Computed values

At the DFT (LDA) level, lanthanum and aluminum co-doped monoclinic ZrO2 (P21/c) on 6.25% and 6.25% of cation sites respectively, with 3.12% of O sites vacant for charge compensation (unstressed, disorder represented by a single Zr28La2Al2O62 quasirandom cell) (remark: not checked against measurements) shows a smallest of the three pseudocubic lattice parameters of 5.105 Å, an intermediate pseudocubic lattice constant of 5.181 Å and a maximum pseudocubic lattice parameter of 5.210 Å.
At the hybrid DFT (HSE06) level, Y5Ge4 (Cmce, orthorhombic) (r2SCAN-relaxed structure, b < c < a) shows a G/A (ballistic) across (111) of 0.250 ×10¹⁵ S/m².
At the DFT (PBEsol) level, Ni-doped polar orthorhombic HfO2 (Pca2₁) with Ni on 3.12% of cation sites and charge-compensating vacancies on 1.56% of O sites (unstressed, disorder represented by a single Hf31NiO63 quasirandom cell) (remark: not checked against measurements) shows an a-axis lattice constant of 5.225 Å, a b-axis lattice constant of 5.014 Å and a c-axis lattice parameter of 5.053 Å.
According to LAK on r2SCAN geometries, an O atom (bonded to 3 In and 1 Ga; 3.40 Å from the defect) at an O vacancy holding one H (charge -1; as H on metal; the missing O was bonded to 3 In and 1 Ga; nearest metals In at 1.6 Å, In at 1.8 Å, In at 2.2 Å, Zn at 3.5 Å and Ga at 3.6 Å) in glassy InGaZnO4 (remark: such values missed their lab check; a learned potential made the glass; metals trap two of the electrons, and in HSE06 such forms are almost never as stable as charge +1) has a ¹⁷O C_Q of 1.56 MHz.
At the optB88-vdW//rev-vdW-DF2 level, the reaction Ni(Cp)* → Ni* + (Cp)* on Ni-terminated δ-Ni2Si(100) (axes b < a < c) (remark: this method puts whole depositions too far uphill) shows a ΔE of reaction with adsorbates at infinite separation of 0.32 eV.
According to PBEsol + Landauer transport, the (771)_1/(-5-57)_2 asymmetrical tilt boundary (Σ = 9, [1-10] axis) in f.c.c. aluminum (remark: the same calculation in r2SCAN missed its lab check) has a Sharvin-corrected specific resistance of 0.385 fΩ m², a ⟨R⟩ for electrons impinging from the (771) grain of 35.5 %, a ⟨R⟩ for electrons impinging from the (-5-57) grain of 36.6 % and a Landauer conductance divided by cross-sectional area of 0.9367 ×10¹⁵ S/m².
According to DFT (r2SCAN), Sn migration by the vacancy mechanism in TiAl3 (I4/mmm) (on Al's site, paired with a vacancy of Al) has a Bader charge on Sn in the most stable configuration of -1.49 e, a magnetic moment of Sn in the lowest-energy state of 0.0 μB, a ΔV_rel (ground state) of 4.2 Å³, a closest Sn-Al contact in the lowest-energy structure of 2.75 Å and a closest Sn-Ti contact in the lowest-energy structure of 2.86 Å.
At the r2SCAN+rVV10 with HSE06 band edges level, Ge on In's site in zinc-blende InP (F-43m) (remark: this method missed its lab check) shows a most positive thermodynamically stable charge state of 1 e and a minimum stable charge q_min of 0.00 e.
At the HSE06 (partly with r2SCAN force constants) + T-matrix and Boltzmann transport level, the Se(C) defect in 4H-SiC (P63mc, hexagonal) (4H, C(h) site, neutral defects at 1×10²⁰ cm⁻³, directionally averaged) (remark: the same calculation in r2SCAN missed its lab check; from a small supercell, whose images affect the defect strongly) shows a lattice thermal conductivity at room temperature with defect scattering from the mass difference only of 202 W/mK and a phonon thermal conductivity at room temperature with defect-induced force-constant changes but no mass difference of 288 W/mK.
According to rev-vdW-DF2, CH3OH* → CH3* + OH* on CO/Rh(111) (CO precoverage = 6.0 nm⁻²) (A = 1.01 nm²) (remark: not checked against measurements) has a ΔE of reaction with adsorbates at infinite separation of 0.21 eV.
According to LAK ΔSCF on r2SCAN geometries, an In atom (neighbours O at 2.05, 2.13, 2.26, 2.28 and 2.40 Å; H at 1.83 Å; nearest metal Ga at 3.05 Å; 1.83 Å from the defect) at an O vacancy holding one H (charge +1; as H on metal; the missing O was bonded to 3 In and 1 Zn; nearest metals In at 1.9 Å, In at 2.2 Å, In at 2.3 Å, Ga at 3.5 Å and Zn at 3.5 Å) in amorphous In-Ga-Zn-O (In:Ga:Zn = 2:1:1) (remark: not checked against measurements; a learned potential made the glass; includes a lasting rearrangement of the glass; without the cell's charged background, about 0.2 eV higher per unit of positive charge) has an In 3d binding energy relative to the average for indium in the defect-free film of 0.19 eV.
At the optB88-vdW//rev-vdW-DF2 level, AlH2(EtCp) adsorbed on Al/Ir-terminated IrAl(110) (remark: the same calculation in rev-vdW-DF2 missed its lab check on binding energies; a bond is so stretched that an adsorbate may be little more than its pieces; a pose with a barely broken bond is lower; some starts fell apart, so it may be short-lived) shows a harmonic Gibbs free energy of adsorption at 10 Pa and 200 °C of -1.84 eV, a harmonic Gibbs free energy of adsorption at 10 Pa and 300 °C of -1.55 eV and a harmonic Gibbs free energy of adsorption at 10 Pa and 400 °C of -1.27 eV.
At the ωB97M-V//PBE0-D3(BJ) level, the gas-phase reaction Ru(EtCp)(dmpd) + NH3 → Ru(dmpd)(NH2) + EtCpH (dmpd: 2,4-dimethylpentadienyl) (remark: not checked against measurements) shows a 298 K reaction enthalpy of 250.4 kJ mol⁻¹, a Δ_rG (298 K, 1 bar) of 234 kJ mol⁻¹, a Δ_rG (500 K, 1 bar) of 223 kJ mol⁻¹ and a Δ_rG (700 K, 1 bar) of 212 kJ mol⁻¹.
According to LC-ωPBE-D3(BJ)/SMD//B3LYP-D4, the aqueous cleavage of the Ge-Ge bond of GeH(SiH3)2-GeH3 (a cluster model of SiGe) by HF2⁻ (3 further explicit waters, etchant at 1 mol/L, direct path with no adduct) (remark: this method missed its lab check) has a complexation free energy at 25 °C (reactant complex minus separated reactants) of 28.5 kJ mol⁻¹, a free energy of TS1 (forming Ge-F, breaking Ge-Ge) relative to isolated reactants at 25 °C of 183.3 kJ mol⁻¹, a G_rel of the intermediate after bond scission and attachment of a new group to the center (25 °C, reference: separated reactants) of 171.4 kJ mol⁻¹ and a ΔG_PC relative to isolated reactants (T = 25 °C) of 52.0 kJ mol⁻¹.
At the r2SCAN + T-matrix and Boltzmann transport level, the N(O) defect in α-Ga2O3 (R-3c, rhombohedral) (charge state -1, free-carrier scattering neglected, defect concentration 1 × 10²⁰ cm⁻³) (remark: this method missed its lab check on dopants that give free carriers; the defect's scattering is probably a little low) shows a mean phonon-defect scattering rate τ⁻¹ at 1.5 THz from the force-constant perturbation V_K alone of 0.11 ns⁻¹, a mean phonon-defect scattering rate τ⁻¹ at 2 THz from the force-constant perturbation V_K alone of 0.45 ns⁻¹, a mean phonon-defect scattering rate τ⁻¹ at 3 THz from the force-constant perturbation V_K alone of 5.5 ns⁻¹, a mean phonon-defect scattering rate τ⁻¹ at 4 THz from the force-constant perturbation V_K alone of 29 ns⁻¹, a mean phonon-defect scattering rate τ⁻¹ at 6 THz from the force-constant perturbation V_K alone of 21 ns⁻¹ and a mean phonon-defect scattering rate τ⁻¹ at 8 THz from the force-constant perturbation V_K alone of 42 ns⁻¹.
According to hybrid DFT (HSE06), C(i)-N(i) in diamond cubic Si (charge 0, spin 1/2, about Cs symmetry, nucleus: Si with 4 Si at 2.32 to 2.36 Å, 3.42 Å from the atom with the most spin, mean of 2 alike) (remark: the isotropic part lacks core polarization) has a ²⁹Si HFC A_xx (principal value of smallest magnitude) of -27.1 MHz, a ²⁹Si A-tensor principal component of second-largest magnitude of -27.7 MHz and a silicon-29 hyperfine interaction along the principal axis of strongest coupling of -41.7 MHz.
At the ωB97M-V//ωB97X-D3(BJ) level, the gas-phase dissociation Fe(CO)4(CNMe)⁺ → Fe(CO)4 + CNMe⁺ (CNMe: methyl isocyanide) (remark: not checked against measurements; the double hybrid and the other functionals disagree; far from the other functionals; a ground state's spin is unsure) shows a ΔE_diss(0 K) of 6.51 eV.
According to r2SCAN+rVV10, a surface O atom (bonded to 3 Ru, and to Sn of the adsorbate; level with the adsorbate-free surface's top heavy atom) beside reacted SnCl4 (split into Cl3Sn (on O and Ru) and Cl (on Ru)) on Ru(0001) slab with an ordered (2×2) overlayer of O adatoms in threefold hcp positions (¼ monolayer) (θ = 0.99 nm⁻²) (remark: other products may be lower) has an O-Ru bond length (min) of 2.05 Å, a maximum O–Ru bond length of 2.06 Å and an O(surface)-Sn(adsorbate) bond distance of 2.06 Å.
According to DD-PBE0 + transition-state theory with r2SCAN prefactors, oxygen vacancy in amorphous indium–gallium–zinc oxide (In:Ga:Zn atomic ratio 4:1:1) (realization no. 5 of the 174-atom cell) (remark: a learned potential made the glass; not checked against measurements; the highest saddle's energy is only estimated; a lower path may be missing) has a log10 D (cm²/s) at 100 °C, q = +2 of -22.4, a log10 D (cm²/s) at 200 °C, q = +2 of -17.7, a log10 D (cm²/s) at 300 °C, q = +2 of -14.6 and a log10 D (cm²/s) at 400 °C, q = +2 of -12.5.
At the RPBE//rev-vdW-DF2 level, NH2N* → NH2* + N* on Mo(321) (remark: not checked against measurements) shows a ΔE of reaction with adsorbates at infinite separation of -2.43 eV.
According to scalar-relativistic r2SCAN, the Ba–Os pair (neutral atoms, isolated) (lowest state found, E(AB) − E(A) − E(B)) (remark: not checked against measurements) has an E_int at R = 0.9 Å of 518.8 eV, an E_int at R = 1 Å of 323.9 eV and an E_int at R = 1.1 Å of 202.4 eV.
According to rev-vdW-DF2//r2SCAN+rVV10, the etch reaction 1/2 In2O3(s) + 3 HCl(g) + THF(g) → InCl3(THF)(g) + 1.5 H2O(g) of In2O3 (bulk) (Ia-3) (remark: only r2SCAN+rVV10 has a lab check's verdict; the last uptake includes an O atom's return to its site) has an overall ΔE per removed atom of -1.36 eV.
At the DFT (LDA) level, w-GaN:Er with Er at 50% of cation sites (zero stress, single Ga24Er24N48 SQS, monodomain state) (remark: the same calculation in r2SCAN+rVV10 missed its lab check) shows a d33,f (clamped film, along c) of 14.98 pm/V.
At the transition-state theory on r2SCAN+rVV10 level, bis(cyclopentadienyl)ruthenium adsorbed on a full inhibitor layer of butylphosphonic acid (bound by BuPO3H2 → PC4H10O3* + ½ H2; 5.4 per nm²), less one molecule per cell, on clean (111) facet of Cu (supercell area of 1.48 nm²) (remark: not checked against measurements; the reference layer relaxed to a lower form; with estimated vibrations) shows an E_a(molecular desorption, 250 °C) in the Arrhenius rate law of 0.39 eV, a log10 of the attempt frequency for molecular desorption in s⁻¹ at 250 °C of 16.3, a log10(k_des/s⁻¹) for molecular desorption at 150 °C of 11.6 and a log10(k_des/s⁻¹) for molecular desorption at 250 °C of 12.5.